First-principles data

amorphous In-Zn-O with In:Zn = 1:1, O atom (of those within 4 Å) whose 1s level changes most at an O vacancy (charge +2) | r2SCAN with half a core hole (remark: such values missed their lab check; a learned potential made the glass; some sites aren't minima in HSE06; some sites include a lasting rearrangement of the glass) | shift of the centroid of the O K-edge absorption (relative to the same atom without the defect, mean over the 8 sites where it's bonded to 3 In and 1 Zn): -0.19 eV | shift of the centroid of the O K-edge absorption (relative to the same atom without the defect, mean over the 6 sites where it's bonded to 1 In and 3 Zn): -0.03 eV